Computed values

Task: estimate the r²SCAN result for SrS2 (I4/mcm).
Answer: average volume per atom 24.0 Å³/atom

Task: estimate the r2SCAN+rVV10 result for Hg3Sb2S6 (C2/m).
Answer: average volume per atom 26.5 Å³/atom